Simulation summary

Mo3V (Fm-3m), fixed NbMo3 cell by HSE06 → calculated band gap 0.0 eV
LaRb2CsI6 (R3) by r²SCAN+D3(BJ) (remark: doubtful: it includes the strain energy of another functional's geometry) → formation energy -2.0 eV/atom
WSc3O (Pm-3m) by r2SCAN → density 6.730 g/cm³, mean distance to the nearest neighbour 2.358 Å, lattice constant a 4.355 Å, mean distance from the W site to its 12 nearest neighbours 3.079 Å
AgKO2 (C2/c) by MACE-MPA-0 (machine-learned potential) → formation energy -0.8 eV/atom